{"compound": "Sn5GaMn6Hf", "space_group": "P-6m2", "method": "r2SCAN", "magnetization M [μ_B/atom]": 0.00}
{"compound": "V2Nb(3 1 1) surface", "space_group": "Fd-3m", "method": "r2SCAN", "vacuum work function [eV]": 3.94}
{"compound": "FeCo2Ge(1 1 1) surface", "space_group": "P4/mmm", "system": "slab: large", "method": "RPBE", "RPBE-calculated hydrogen adsorption energy ΔE_H* [eV]": -0.474}
{"compound": "Ag3CeTe3", "space_group": "R-3", "method": "r²SCAN+rVV10", "bulk modulus K [GPa]": 42}
{"compound": "Co11TiSm(1 0 1) surface", "space_group": "Imm2", "method": "r2SCAN", "surface formation energy [J m-2]": 2.17}
{"compound": "Gd3Al5O12", "space_group": "Ia-3d", "system": "interstitial F", "method": "r2SCAN", "remark": "with the framework broken", "binding energy E_b of one inserted F atom [eV]": -0.48}
{"compound": "Zr2Ni6Cu", "space_group": "C2/m", "system": "(111) surface, no spin", "method": "r2SCAN", "vacuum work function [eV]": 4.42}
{"compound": "HfTi5N5", "space_group": "C2/m", "system": "dilute Fe solute", "method": "LDA", "enthalpy of solution of Fe [eV]": 2.32, "Fe solution enthalpy at saturation [eV]": 2.58, "change in crystal volume on incorporating a single iron impurity [Å3]": -3.6}
{"compound": "ZnCdGe2Sb4(1 0 1) surface", "space_group": "I-4", "method": "r2SCAN", "surface formation energy [J m-2]": 0.54}
{"compound": "Al2MgGeN4", "space_group": "I-42m", "system": "N_i center", "method": "r²SCAN, against HSE06's band edges", "donor ionization energy ΔE_D from the conduction band edge [eV]": 2.86, "acceptor transition level relative to the valence band maximum [eV]": 3.05, "depth of the deepest CTL from the closest band edge [eV]": 1.85}
{"compound": "C6N16", "space_group": "P63/m", "system": "(10-11) surface", "method": "r2SCAN", "surface formation energy [J m-2]": 0.05}
{"compound": "Ga2SrSb2O7", "space_group": "R32", "method": "r²SCAN+rVV10", "volume per atom [Å³ per atom]": 16.6}
{"compound": "ordered ZnSe0.2S0.8", "space_group": "I-4m2", "method": "DD-r²SCANH with spin-orbit coupling", "DD-r²SCANH E_g(min. direct) − E_g(fundamental) [eV]": 0.00}
{"compound": "tetragonal pentatungsten trisilicide", "method": "r2SCAN", "remark": "with spin-orbit coupling", "energy relative to competing phases [meV atom⁻¹]": 32}
{"compound": "tetragonal thallium monoselenide", "space_group": "I4/mcm", "experiment": "formation enthalpy -14.65 kcal/mol (298 K)", "method": "r²SCAN+rVV10", "heat of formation [eV per atom]": -0.37}
{"compound": "TaFeSi", "space_group": "Pnma", "system": "(210) surface", "method": "r2SCAN", "vacuum work function [eV]": 4.65}